[DFT (LDA)] rocksaline MgMoN2, lanthanum-for-molybdenum substitution (La_{Mo}), 1/8 substitution (remark: doubtful): total spin moment ms of the cell = 0.000 μB, maximum local spin moment = 0.000 μB
[r2SCAN+D3(BJ)-ATM] Mg3MoN4 (space group C2/m, monoclinic), neutral magnesium monovacancy (V_{Mg}) (site 2 of 2), 48 atoms per supercell (remark: doubtful: the moment doesn't fit the electron count, so bands are partly filled on this k-mesh): total spin moment ms of the cell = 1.814 μB, maximum local spin moment = 0.343 μB
[DFT (LDA)] ScAuO3 (space group Cmmm, orthorhombic), neutral lithium interstitial defect (Li_{i}), 30 atoms per supercell: total spin moment ms of the cell = 0.999 μB, maximum local spin moment = 0.419 μB
[r2SCAN+D3(BJ)] SrCuTeF (space group P4/nmm), Y substituting for Sr, 25% Y: total spin moment ms of the cell = 1 μB, maximum local spin moment = 0.207 μB